Calculated properties

| compound | symmetry | case | method | computed energy gap [eV] |
|---|---|---|---|---|
| Mo2IrNi | Pmm2, no. 25 | - | DFT (PBEsol) | 0.00 |
| Ni2Li | P-3m1, no. 164 | - | PBEsol+DMFT | 0.00 |
| HfSn2PtS8 | C2/m, no. 12 | (100)-plane biaxial strain: +3%, cell clamped out of plane | r2SCAN meta-GGA | 0.88 |
| AlB2N2P | I-4m2, no. 119 | under 5 GPa | HSE06 hybrid DFT | 2.05 |